Simulation summary

Cs<sub>3</sub>RbAu<sub>2</sub>As<sub>2</sub> (space group No. 6)
functional: r2SCAN+SOC
harmonic mean of the directional hole effective masses: 1.145 m_0

CsLiSeO<sub>4</sub> (space group No. 216)
functional: SevenNet-l3i5 (machine-learned potential)
volume per atom: 20.5 Å3/atom